DFT results

Ir2NiCu5 (C2/m), using the Co2NiCu5 cell parameters; GGA-PBEsol; net magnetic moment μ: 0.0 μB/atom
YMnNi4 (F-43m); GGA-PBEsol; net magnetic moment μ: 0.9 μB/atom
FeCo3Pd4Ni6 (Pm); v2-sregTM; net magnetic moment μ: 1.0 μB/atom
FePt3Ni8 (P2/m), (100) biaxial strain, ε = +1.5%; GGA-PBEsol; net magnetic moment μ: 0.7 μB/atom